magnesium-doped Hf0.5Zr0.5O2 in the polar Pca2_1 phase, Mg on 3.12% of cation sites with compensating V_O on 1.56% of O sites, uniform switching through the tetragonal structure, (111) film, ε_biax = -3%, one quasirandom Zr16Hf15MgO63 cell
functional: DFT (PBEsol)
remark: the same calculation in r2SCAN+rVV10 missed its lab check; the tetragonal structure is no minimum here, so the path may pass by others; real films switch at far lower fields
intrinsic coercive field from the path's steepest slope (forward): 10.8 MV/cm
intrinsic coercive field from the path's steepest slope (backward): 7.0 MV/cm

In-doped wurtzite AlN with In on 33.3% of cation sites, (0001)-oriented film at +1% epitaxial strain, biaxial, one Al32In16N48 special quasirandom structure, uniform switching through the hexagonal layered (h-BN-type) phase
functional: DFT (PBEsol)
remark: the same calculation in r2SCAN+rVV10 missed its lab check; real films switch at far lower fields
intrinsic coercive field from the path's steepest slope (forward): 34.3 MV/cm
intrinsic coercive field from the path's steepest slope (backward): 34.7 MV/cm

polar orthorhombic (Pca21) HfO2 with Sc on 6.25% of the cation sites and Nb on 6.25% of the cation sites, stress-free, one quasi-random Hf28Sc2Nb2O64 cell, uniform polarization reversal with the polar and spacer layers swapping roles
functional: r2SCAN meta-GGA
remark: the same calculation in r2SCAN+rVV10 missed its lab check; another path to the same state is lower; real films switch at far lower fields
intrinsic coercive field from the path's steepest slope (forward): 18.4 MV/cm
intrinsic coercive field from the path's steepest slope (backward): 19.6 MV/cm

strontium-doped ZrO2 in the polar Pca2_1 phase, Sr on 3.12% of cation sites with compensating V_O on 1.56% of O sites, (111) film with εxx = εyy = -3% in the film plane, one Zr31SrO63 SQS supercell, homogeneous reversal via space group Pbcm, O atoms traversing the cation planes
functional: DFT (PBEsol)
remark: the same calculation in r2SCAN+rVV10 missed its lab check; real films switch at far lower fields
intrinsic coercive field from the path's steepest slope (forward): 13.2 MV/cm
intrinsic coercive field from the path's steepest slope (backward): 16.7 MV/cm

polar orthorhombic (Pca21) Hf0.25Zr0.75O2 with Ge on 6.25% of the cation sites, mechanically free, single SQS configuration Zr23Hf7Ge2O64, uniform polarization flip, spacer layers turn polar and polar layers turn into spacers
functional: r2SCAN meta-GGA
remark: the same calculation in r2SCAN+rVV10 missed its lab check; another path to the same state is lower; real films switch at far lower fields
intrinsic coercive field from the path's steepest slope (forward): 7.9 MV/cm
intrinsic coercive field from the path's steepest slope (backward): 8.2 MV/cm

polar orthorhombic (Pca21) ZrO2 with Ce on 9.38% of the cation sites, cell relaxed to zero stress, single Zr29Ce3O64 SQS, all units switched together via the tetragonal structure
functional: r²SCAN+rVV10
remark: this method missed its lab check; real films switch at far lower fields
intrinsic coercive field from the path's steepest slope (forward): 7.7 MV/cm
intrinsic coercive field from the path's steepest slope (backward): 7.2 MV/cm

wurtzite AlN with Er on 8.33% of the cation sites, stress-free, one quasi-random Al44Er4N48 cell, uniform polarization reversal through the layered hexagonal structure
functional: DFT-LDA
remark: the same calculation in r2SCAN+rVV10 missed its lab check; real films switch at far lower fields
intrinsic coercive field from the path's steepest slope (forward): 24.8 MV/cm
intrinsic coercive field from the path's steepest slope (backward): 24.8 MV/cm

In-doped wurtzite AlN with In on 8.33% of cation sites, (0001)-oriented film at -2% epitaxial strain, biaxial, one Al44In4N48 special quasirandom structure, uniform switching through the hexagonal layered (h-BN-type) phase
functional: DFT (PBEsol)
remark: the same calculation in r2SCAN+rVV10 missed its lab check; real films switch at far lower fields
intrinsic coercive field from the path's steepest slope (forward): 46.5 MV/cm
intrinsic coercive field from the path's steepest slope (backward): 46.4 MV/cm

polar orthorhombic (Pca21) ZrO2 with La on 6.25% of the cation sites and Ta on 6.25% of the cation sites, stress-free, one quasi-random Zr28La2Ta2O64 cell, uniform polarization reversal with the polar and spacer layers swapping roles
functional: r²SCAN+rVV10
remark: this method missed its lab check; real films switch at far lower fields
intrinsic coercive field from the path's steepest slope (forward): 7.8 MV/cm
intrinsic coercive field from the path's steepest slope (backward): 8.9 MV/cm

strontium-doped HfO2 in the polar Pca2_1 phase, Sr on 3.12% of cation sites with compensating V_O on 1.56% of O sites, (001) film with εxx = εyy = 0% in the film plane, one Hf31SrO63 SQS supercell, homogeneous reversal via space group Pbcm, O atoms traversing the cation planes
functional: DFT-LDA
remark: the same calculation in r2SCAN+rVV10 missed its lab check; real films switch at far lower fields
intrinsic coercive field from the path's steepest slope (forward): 20.5 MV/cm
intrinsic coercive field from the path's steepest slope (backward): 19.6 MV/cm

Hf0.5Zr0.5O2 in the polar orthorhombic Pca2_1 structure doped with Ge at 6.25% of cation sites and containing uncompensated O vacancies at 3.12% of O sites, mechanically free, single SQS configuration Hf15Zr15Ge2O62, uniform polarization flip, spacer layers turn polar and polar layers turn into spacers
functional: r2SCAN meta-GGA
remark: the same calculation in r2SCAN+rVV10 missed its lab check; real films switch at far lower fields
intrinsic coercive field from the path's steepest slope (forward): 11.1 MV/cm
intrinsic coercive field from the path's steepest slope (backward): 6.9 MV/cm

neodymium-doped HfO2 in the polar Pca2_1 phase, Nd on 6.25% of cation sites with compensating V_O on 1.56% of O sites, σ = 0, Hf30Nd2O63 SQS (one configuration), homogeneous P reversal through Pbcm, O anions traversing the metal planes
functional: DFT (PBEsol)
remark: the same calculation in r2SCAN+rVV10 missed its lab check; real films switch at far lower fields
intrinsic coercive field from the path's steepest slope (forward): 18.1 MV/cm
intrinsic coercive field from the path's steepest slope (backward): 18.1 MV/cm

HfO2 in the polar orthorhombic Pca2_1 structure doped with Sn at 6.25% of cation sites and containing uncompensated O vacancies at 1.56% of O sites, mechanically free, single SQS configuration Hf30Sn2O63, uniform polarization flip, spacer layers turn polar and polar layers turn into spacers
functional: DFT-LDA
remark: the same calculation in r2SCAN+rVV10 missed its lab check; real films switch at far lower fields
intrinsic coercive field from the path's steepest slope (forward): 18.8 MV/cm
intrinsic coercive field from the path's steepest slope (backward): 16.6 MV/cm

Ga-doped wurtzite AlN with Ga on 50% of cation sites, stress-free, single Al24Ga24N48 special quasirandom structure, collective polarization reversal through the hexagonal-BN-like intermediate
functional: r2SCAN meta-GGA
remark: the same calculation in r2SCAN+rVV10 missed its lab check; real films switch at far lower fields
intrinsic coercive field from the path's steepest slope (forward): 42.6 MV/cm
intrinsic coercive field from the path's steepest slope (backward): 42.7 MV/cm

cation-codoped polar orthorhombic Hf0.5Zr0.5O2 containing Sc (6.25% of cation sites) and Ta (6.25% of cation sites), cell relaxed to zero stress, single Hf14Zr14Sc2Ta2O64 SQS, all units switched together via the tetragonal structure
functional: r2SCAN meta-GGA
remark: the same calculation in r2SCAN+rVV10 missed its lab check; real films switch at far lower fields
intrinsic coercive field from the path's steepest slope (forward): 12.8 MV/cm
intrinsic coercive field from the path's steepest slope (backward): 14.6 MV/cm

scandium-doped ZrO2 in the polar Pca2_1 phase, Sc on 6.25% of cation sites with compensating V_O on 1.56% of O sites, uniform switching through the tetragonal structure, (111) film, ε_biax = +3%, one quasirandom Zr30Sc2O63 cell
functional: r2SCAN meta-GGA
remark: the same calculation in r2SCAN+rVV10 missed its lab check; the polar phase is strongly distorted; probably an upper bound; the tetragonal structure is distorted; real films switch at far lower fields
intrinsic coercive field from the path's steepest slope (forward): 6.0 MV/cm
intrinsic coercive field from the path's steepest slope (backward): 2.2 MV/cm

strontium-substituted ZrO2 in the ferroelectric o-phase (Pca21) with a cation doping level of 6.25%, a compensating vacancy concentration of 3.12% of O sites and sequential dopant filling of adjacent (001) cation layers, mechanically free Zr30Sr2O62 cell, single-domain switching by way of Pbcm, oxygen traversing the cation layers
functional: DFT (PBEsol)
remark: the same calculation in r2SCAN+rVV10 missed its lab check; real films switch at far lower fields
intrinsic coercive field from the path's steepest slope (forward): 16.1 MV/cm
intrinsic coercive field from the path's steepest slope (backward): 16.2 MV/cm

polar orthorhombic (Pca21) HfO2 with Ti on 6.25% of the cation sites, (111) film at +3% biaxial strain, one quasi-random Hf30Ti2O64 cell, uniform polarization reversal with the polar and spacer layers swapping roles
functional: DFT-LDA
remark: the same calculation in r2SCAN+rVV10 missed its lab check; real films switch at far lower fields
intrinsic coercive field from the path's steepest slope (forward): 13.3 MV/cm
intrinsic coercive field from the path's steepest slope (backward): 13.5 MV/cm

polar orthorhombic (Pca21) ZrO2 with Y on 6.25% of the cation sites and compensating vacancies on 1.56% of the O sites, (111) film at -2% biaxial strain, one quasi-random Zr30Y2O63 cell, uniform polarization reversal with the polar and spacer layers swapping roles
functional: DFT-LDA
remark: the same calculation in r2SCAN+rVV10 missed its lab check; real films switch at far lower fields
intrinsic coercive field from the path's steepest slope (forward): 10.8 MV/cm
intrinsic coercive field from the path's steepest slope (backward): 8.2 MV/cm

Pca21-phase HfO2 doped with 6.25% Gd and 3.12% Ce (cation-site basis) and containing 1.56% compensating O vacancies (O-site basis), σ = 0, Hf29Gd2CeO63 SQS (one configuration), homogeneous P reversal through Pbcm, O anions traversing the metal planes
functional: r²SCAN+rVV10
remark: this method missed its lab check; real films switch at far lower fields
intrinsic coercive field from the path's steepest slope (forward): 16.2 MV/cm
intrinsic coercive field from the path's steepest slope (backward): 20.2 MV/cm

polar orthorhombic (Pca21) Hf0.5Zr0.5O2 with Te on 3.12% of the cation sites, stress-free, one quasi-random Zr16Hf15TeO64 cell, uniform polarization reversal through the tetragonal structure
functional: DFT-LDA
remark: the same calculation in r2SCAN+rVV10 missed its lab check; real films switch at far lower fields
intrinsic coercive field from the path's steepest slope (forward): 17.0 MV/cm
intrinsic coercive field from the path's steepest slope (backward): 17.0 MV/cm

polar orthorhombic (Pca21) Hf0.5Zr0.5O2 with La on 6.25% of the cation sites and compensating vacancies on 1.56% of the O sites, (111) film at +2% biaxial strain, one quasi-random Hf15Zr15La2O63 cell, uniform polarization reversal with oxygen crossing the cation planes, through Pbcm
functional: DFT-LDA
remark: the same calculation in r2SCAN+rVV10 missed its lab check; real films switch at far lower fields
intrinsic coercive field from the path's steepest slope (forward): 19.3 MV/cm
intrinsic coercive field from the path's steepest slope (backward): 17.4 MV/cm

samarium-doped HfO2 in the polar Pca2_1 phase, Sm on 6.25% of cation sites with compensating V_O on 1.56% of O sites, cell relaxed to zero stress, single Hf30Sm2O63 SQS, all units switched together via the tetragonal structure
functional: r²SCAN+rVV10
remark: this method missed its lab check; the tetragonal structure is distorted; real films switch at far lower fields
intrinsic coercive field from the path's steepest slope (forward): 15.8 MV/cm
intrinsic coercive field from the path's steepest slope (backward): 11.2 MV/cm

polar orthorhombic Hf0.5Zr0.5O2 (Pca2₁) with N on 6.25% of anion sites, charge-compensated by vacancies on 3.12% of O sites, mechanically free, single SQS configuration Hf16Zr16O58N4, uniform polarization flip, spacer layers turn polar and polar layers turn into spacers
functional: DFT-LDA
remark: the same calculation in r2SCAN+rVV10 missed its lab check; real films switch at far lower fields
intrinsic coercive field from the path's steepest slope (forward): 8.4 MV/cm
intrinsic coercive field from the path's steepest slope (backward): 2.7 MV/cm